First-principles data

* Ti₂O (space group Pnnm, #58), spin-unpolarized: r²SCAN volume 12.0 Å³ per atom